DFT results

amorphous SiO2 surface bearing 4.1 OH groups per nm², reaction O-H* + Ni(dmap)2 → O-Ni(dmap)* + Hdmap (Ni(dmap)2 = bis(1-dimethylamino-2-propoxo)nickel) at a full inhibitor layer of (dimethylamino)trimethylsilane (bound by SiMe3(NMe2) + H* → SiC3H9* + C2H7N; 2.8 per nm²), supercell area of 1.45 nm² by r2SCAN+rVV10 (remark: not checked against measurements; crowded by its periodic images; from a constrained structure, not a true saddle; its electronic state is in doubt; one patch of a glass that a learned potential made; the slab has a lower form) => ΔE‡ (from the adsorbed state) 2.84 eV